crystal, symmetry, system, theory, result
alpha-LaS2, -, 300 K, r2SCAN meta-GGA, cubic forces at classical thermal displacements percent of harmonic 17; four phonon percent of heat carrying phonons scattering 5; tunnelling percent of conductivity 5
Li5ReO6 (lithium rhenium oxide), No. 12, -, r2SCAN meta-GGA, static permittivity 20.3